Relaxed structures from a DFT study of TaBr5 adsorbed on Al-terminated Al3Ta(110) precovered with 17.2 Al per nm²

They can include metastable forms and reference structures, such as a clean host or a free molecule. Learned potentials proposed many of the starting structures, and made any amorphous part.

A slab (Al90Br5Ta19), relaxed in rev-vdW-DF2 with the first 48 atoms held:
114
Lattice="10.8783 0 0 -2.7196 12.8247 0 0 0 30" pbc="T T F"
Al 1.36 2.138 6
Al 4.079 2.138 6
Al 6.799 2.138 6
Al 9.518 2.138 6
Al -1.36 6.412 6
Al 1.36 6.412 6
Al 4.079 6.412 6
Al 6.799 6.412 6
Al -1.36 10.687 6
Al 1.36 10.687 6
Al 4.079 10.687 6
Al 6.799 10.687 6
Al 0 0 7.36
Ta 2.72 0 7.36
Al 5.439 0 7.36
Ta 8.159 0 7.36
Ta 0 4.275 7.36
Al 2.72 4.275 7.36
Ta 5.439 4.275 7.36
Al 8.159 4.275 7.36
Al 0 8.55 7.36
Ta 2.72 8.55 7.36
Al 5.439 8.55 7.36
Ta 8.159 8.55 7.36
Al 1.36 2.138 8.72
Al 4.079 2.138 8.72
Al 6.799 2.138 8.72
Al 9.518 2.138 8.72
Al -1.36 6.412 8.72
Al 1.36 6.412 8.72
Al 4.079 6.412 8.72
Al 6.799 6.412 8.72
Al -1.36 10.687 8.72
Al 1.36 10.687 8.72
Al 4.079 10.687 8.72
Al 6.799 10.687 8.72
Ta 0 0 10.079
Al 2.72 0 10.079
Ta 5.439 0 10.079
Al 8.159 0 10.079
Al 0 4.275 10.079
Ta 2.72 4.275 10.079
Al 5.439 4.275 10.079
Ta 8.159 4.275 10.079
Ta 0 8.55 10.079
Al 2.72 8.55 10.079
Ta 5.439 8.55 10.079
Al 8.159 8.55 10.079
Al 1.362 2.133 11.448
Al 4.085 2.135 11.446
Al 6.8 2.136 11.444
Al 9.521 2.138 11.445
Al 1.359 6.413 11.438
Al 4.074 6.41 11.441
Al 6.799 6.409 11.439
Al 9.514 6.411 11.435
Al -1.357 10.679 11.421
Al 1.357 10.687 11.431
Al 4.073 10.687 11.446
Al 6.79 10.686 11.417
Ta 8.159 -0.001 12.742
Ta 2.694 8.548 12.72
Ta 0.012 4.269 12.759
Ta 5.455 4.271 12.767
Ta 8.14 8.559 12.757
Ta 0.006 12.811 12.776
Al 2.733 4.24 12.933
Al -0.011 8.524 12.921
Al 5.413 8.529 12.919
Al 8.157 12.816 12.899
Al 8.174 4.256 12.96
Al 2.726 12.805 12.952
Al -1.345 6.411 14.128
Al 1.353 6.385 14.147
Al -1.375 10.641 14.096
Al 1.344 10.632 14.14
Al 6.786 10.673 14.089
Al 1.368 2.111 14.194
Al 4.087 2.09 14.184
Al 6.8 2.096 14.179
Al 9.52 2.127 14.185
Al 4.067 6.377 14.162
Al 6.811 6.421 14.151
Al 4.07 10.653 14.186
Al 2.721 8.451 15.541
Al 5.383 4.137 15.607
Al -0.024 4.21 15.581
Al 8.161 8.486 15.632
Al 0.06 12.738 15.645
Al 5.431 12.764 15.575
Al -2.695 12.795 15.685
Al 5.399 8.381 15.779
Al 2.698 4.079 15.874
Al 8.085 4.074 15.93
Al 0.08 8.207 15.939
Al 2.749 12.665 15.944
Al 9.447 6.177 16.824
Al -1.151 10.514 16.757
Al 4 6.269 16.931
Al 6.675 10.539 16.851
Al 1.337 2 17.018
Al 4.089 1.999 17.021
Al 6.777 1.978 17.042
Al 9.53 2.001 17.004
Al 6.687 6.289 16.994
Al 1.506 10.455 17.019
Al 4.121 10.543 16.968
Al 1.401 6.143 17.124
Ta -1.29 8.324 18.5
Br 8.033 10.723 18.94
Br 7.156 7.168 19.221
Br 1.092 9.572 19.242
Br 0.354 6.169 19.367
Br -1.406 8.503 21.08

A slab (Al90Br5Ta19), relaxed in rev-vdW-DF2 with the first 48 atoms held:
114
Lattice="10.8783 0 0 -2.7196 12.8247 0 0 0 30" pbc="T T F"
Al 1.36 2.138 6
Al 4.079 2.138 6
Al 6.799 2.138 6
Al 9.518 2.138 6
Al -1.36 6.412 6
Al 1.36 6.412 6
Al 4.079 6.412 6
Al 6.799 6.412 6
Al -1.36 10.687 6
Al 1.36 10.687 6
Al 4.079 10.687 6
Al 6.799 10.687 6
Al 0 0 7.36
Ta 2.72 0 7.36
Al 5.439 0 7.36
Ta 8.159 0 7.36
Ta 0 4.275 7.36
Al 2.72 4.275 7.36
Ta 5.439 4.275 7.36
Al 8.159 4.275 7.36
Al 0 8.55 7.36
Ta 2.72 8.55 7.36
Al 5.439 8.55 7.36
Ta 8.159 8.55 7.36
Al 1.36 2.138 8.72
Al 4.079 2.138 8.72
Al 6.799 2.138 8.72
Al 9.518 2.138 8.72
Al -1.36 6.412 8.72
Al 1.36 6.412 8.72
Al 4.079 6.412 8.72
Al 6.799 6.412 8.72
Al -1.36 10.687 8.72
Al 1.36 10.687 8.72
Al 4.079 10.687 8.72
Al 6.799 10.687 8.72
Ta 0 0 10.079
Al 2.72 0 10.079
Ta 5.439 0 10.079
Al 8.159 0 10.079
Al 0 4.275 10.079
Ta 2.72 4.275 10.079
Al 5.439 4.275 10.079
Ta 8.159 4.275 10.079
Ta 0 8.55 10.079
Al 2.72 8.55 10.079
Ta 5.439 8.55 10.079
Al 8.159 8.55 10.079
Al 1.364 2.138 11.435
Al 4.079 2.14 11.439
Al 6.805 2.14 11.441
Al 9.52 2.137 11.438
Al 1.357 6.412 11.445
Al 4.078 6.414 11.444
Al 6.793 6.414 11.445
Al 9.516 6.416 11.448
Al -1.362 10.695 11.421
Al 1.369 10.688 11.417
Al 4.086 10.688 11.446
Al 6.801 10.687 11.432
Ta 8.185 0.002 12.72
Ta 2.719 8.551 12.742
Ta -0.013 4.279 12.76
Ta 5.423 4.279 12.765
Ta 8.152 8.562 12.775
Ta 0.019 12.815 12.757
Al 0.012 0.025 12.921
Al 5.466 0.02 12.918
Al 8.144 4.31 12.933
Al 0.001 8.557 12.9
Al 2.705 4.294 12.96
Al 5.433 8.568 12.955
Al 1.345 2.138 14.13
Al 9.524 2.164 14.148
Al -1.346 10.732 14.094
Al 1.373 10.701 14.089
Al 6.815 10.742 14.142
Al 4.067 2.129 14.151
Al 6.81 2.172 14.163
Al 1.358 6.422 14.185
Al 9.51 6.438 14.194
Al 4.077 6.452 14.178
Al 6.79 6.458 14.184
Al 4.089 10.721 14.187
Al 8.152 0.099 15.542
Al 2.711 0.062 15.631
Al 0.02 4.338 15.582
Al 5.492 4.41 15.606
Al 2.728 8.608 15.575
Al 8.096 8.633 15.643
Al -0.026 8.58 15.689
Al 5.472 0.168 15.776
Al 10.793 0.345 15.944
Al 2.79 4.468 15.927
Al 8.177 4.468 15.876
Al 5.408 8.712 15.958
Al 1.426 2.372 16.829
Al -1.572 10.861 16.752
Al 6.873 2.278 16.931
Al 1.48 10.833 16.851
Al 4.187 2.256 16.996
Al -1.339 6.548 17.017
Al 1.347 6.544 17.002
Al 6.788 6.548 17.022
Al 4.099 6.565 17.04
Al 4.033 10.835 16.969
Al 6.65 10.923 17.022
Al 9.475 2.408 17.128
Ta 1.283 0.224 18.506
Br 0.123 10.658 18.941
Br 3.715 1.381 19.224
Br 7.065 11.795 19.249
Br -0.363 2.375 19.376
Br 1.401 0.043 21.085

A slab (Al90Br5Ta19), relaxed in rev-vdW-DF2 with the first 48 atoms held:
114
Lattice="10.8783 0 0 -2.7196 12.8247 0 0 0 30" pbc="T T F"
Al 1.36 2.138 6
Al 4.079 2.138 6
Al 6.799 2.138 6
Al 9.518 2.138 6
Al -1.36 6.412 6
Al 1.36 6.412 6
Al 4.079 6.412 6
Al 6.799 6.412 6
Al -1.36 10.687 6
Al 1.36 10.687 6
Al 4.079 10.687 6
Al 6.799 10.687 6
Al 0 0 7.36
Ta 2.72 0 7.36
Al 5.439 0 7.36
Ta 8.159 0 7.36
Ta 0 4.275 7.36
Al 2.72 4.275 7.36
Ta 5.439 4.275 7.36
Al 8.159 4.275 7.36
Al 0 8.55 7.36
Ta 2.72 8.55 7.36
Al 5.439 8.55 7.36
Ta 8.159 8.55 7.36
Al 1.36 2.138 8.72
Al 4.079 2.138 8.72
Al 6.799 2.138 8.72
Al 9.518 2.138 8.72
Al -1.36 6.412 8.72
Al 1.36 6.412 8.72
Al 4.079 6.412 8.72
Al 6.799 6.412 8.72
Al -1.36 10.687 8.72
Al 1.36 10.687 8.72
Al 4.079 10.687 8.72
Al 6.799 10.687 8.72
Ta 0 0 10.079
Al 2.72 0 10.079
Ta 5.439 0 10.079
Al 8.159 0 10.079
Al 0 4.275 10.079
Ta 2.72 4.275 10.079
Al 5.439 4.275 10.079
Ta 8.159 4.275 10.079
Ta 0 8.55 10.079
Al 2.72 8.55 10.079
Ta 5.439 8.55 10.079
Al 8.159 8.55 10.079
Al 1.36 2.142 11.436
Al 4.084 2.139 11.435
Al 6.8 2.132 11.436
Al 9.518 2.136 11.438
Al 1.36 6.412 11.442
Al 4.079 6.415 11.438
Al 6.802 6.407 11.446
Al 9.513 6.408 11.449
Al -1.358 10.688 11.422
Al 1.366 10.69 11.448
Al 6.796 10.683 11.433
Al 4.077 10.685 11.45
Ta 2.731 0.003 12.73
Ta -0.01 4.272 12.728
Ta 5.445 4.276 12.732
Ta 2.715 8.55 12.748
Ta 8.153 8.558 12.768
Ta 5.443 12.811 12.759
Al 0.008 0.017 12.923
Al 2.721 4.269 12.944
Al -0.002 8.542 12.89
Al 5.429 8.527 12.918
Al 5.448 0.01 12.973
Al 8.154 4.259 12.971
Al -1.343 10.69 14.112
Al 6.784 10.68 14.127
Al 4.083 2.147 14.16
Al 6.798 2.137 14.161
Al 9.508 2.14 14.174
Al 1.359 2.151 14.165
Al 1.36 6.386 14.177
Al 4.083 6.392 14.164
Al 6.806 6.398 14.19
Al 9.502 6.387 14.188
Al 1.366 10.694 14.184
Al 4.066 10.666 14.204
Al 2.731 -0.001 15.531
Al 8.04 0.007 15.596
Al -0.024 4.251 15.551
Al 5.495 4.268 15.551
Al 2.736 8.472 15.582
Al 8.137 8.591 15.611
Al 0.032 8.451 15.67
Al 10.817 0.033 15.773
Al 5.421 8.532 15.803
Al 2.732 4.197 15.921
Al 8.204 4.476 16.194
Al 2.631 12.572 16.176
Al -1.282 10.637 16.8
Al 1.337 2.084 17.02
Al 4.082 2.059 16.992
Al 6.781 2.133 16.962
Al 9.492 2.161 16.998
Al 1.339 6.351 16.985
Al 4.043 6.369 16.992
Al 6.726 6.496 17.03
Al 4.106 10.545 17.017
Al 6.747 10.693 17.081
Al -1.363 6.682 17.196
Al 1.398 10.325 17.269
Br -1.673 8.004 19.366
Ta -0.631 10.488 19.408
Br 7.502 11.17 19.408
Br 2.719 0.039 19.529
Br 1.677 9.368 19.763
Br -1.112 10.325 21.875

A slab (Al90Br5Ta19), relaxed in rev-vdW-DF2 with the first 48 atoms held:
114
Lattice="10.8783 0 0 -2.7196 12.8247 0 0 0 30" pbc="T T F"
Al 1.36 2.138 6
Al 4.079 2.138 6
Al 6.799 2.138 6
Al 9.518 2.138 6
Al -1.36 6.412 6
Al 1.36 6.412 6
Al 4.079 6.412 6
Al 6.799 6.412 6
Al -1.36 10.687 6
Al 1.36 10.687 6
Al 4.079 10.687 6
Al 6.799 10.687 6
Al 0 0 7.36
Ta 2.72 0 7.36
Al 5.439 0 7.36
Ta 8.159 0 7.36
Ta 0 4.275 7.36
Al 2.72 4.275 7.36
Ta 5.439 4.275 7.36
Al 8.159 4.275 7.36
Al 0 8.55 7.36
Ta 2.72 8.55 7.36
Al 5.439 8.55 7.36
Ta 8.159 8.55 7.36
Al 1.36 2.138 8.72
Al 4.079 2.138 8.72
Al 6.799 2.138 8.72
Al 9.518 2.138 8.72
Al -1.36 6.412 8.72
Al 1.36 6.412 8.72
Al 4.079 6.412 8.72
Al 6.799 6.412 8.72
Al -1.36 10.687 8.72
Al 1.36 10.687 8.72
Al 4.079 10.687 8.72
Al 6.799 10.687 8.72
Ta 0 0 10.079
Al 2.72 0 10.079
Ta 5.439 0 10.079
Al 8.159 0 10.079
Al 0 4.275 10.079
Ta 2.72 4.275 10.079
Al 5.439 4.275 10.079
Ta 8.159 4.275 10.079
Ta 0 8.55 10.079
Al 2.72 8.55 10.079
Ta 5.439 8.55 10.079
Al 8.159 8.55 10.079
Al 1.359 2.14 11.438
Al 4.082 2.132 11.447
Al 6.794 2.133 11.449
Al 9.519 2.137 11.442
Al -1.353 6.415 11.449
Al 4.077 6.408 11.433
Al 6.801 6.413 11.422
Al -1.355 10.689 11.435
Al 1.36 10.682 11.436
Al 4.078 10.685 11.438
Al 6.799 10.692 11.436
Al 1.357 6.41 11.45
Ta 2.725 0.001 12.732
Ta -0.003 4.274 12.748
Ta 8.171 8.553 12.73
Ta 5.428 12.822 12.728
Ta 5.434 4.282 12.769
Ta 2.723 8.536 12.759
Al 2.711 4.252 12.917
Al 8.158 4.266 12.891
Al 5.447 8.567 12.922
Al -2.718 12.819 12.943
Al 0.009 8.56 12.974
Al 2.714 12.809 12.97
Al 4.064 6.405 14.124
Al 6.816 6.414 14.111
Al 1.364 2.117 14.164
Al 4.086 2.122 14.192
Al 6.782 2.113 14.187
Al 9.519 2.109 14.178
Al -1.353 6.42 14.187
Al 1.345 6.391 14.204
Al -1.357 10.697 14.16
Al 1.358 10.688 14.161
Al 4.068 10.69 14.174
Al 6.797 10.701 14.165
Al 8.164 8.55 15.53
Al 0.012 4.191 15.583
Al 5.415 4.316 15.612
Al 2.592 8.556 15.595
Al 0.048 12.817 15.55
Al 5.409 12.8 15.552
Al 8.187 4.17 15.673
Al 2.699 4.25 15.797
Al 5.37 8.583 15.772
Al 8.166 12.742 15.92
Al 5.477 0.203 16.192
Al -0.097 8.285 16.182
Al 6.875 6.365 16.798
Al 1.317 2.09 16.992
Al 9.491 2.069 16.987
Al 3.999 2.221 17.033
Al 1.382 6.26 17.018
Al -1.364 10.603 16.991
Al 6.767 10.635 17.019
Al 1.334 10.682 16.96
Al 4.044 10.712 16.997
Al 4.021 6.415 17.073
Al 6.788 2.405 17.201
Al 9.555 6.034 17.28
Br 6.48 3.717 19.376
Ta 7.51 6.207 19.407
Br 4.772 6.886 19.406
Br 8.15 8.582 19.525
Br -1.055 5.091 19.765
Br 7.033 6.047 21.875
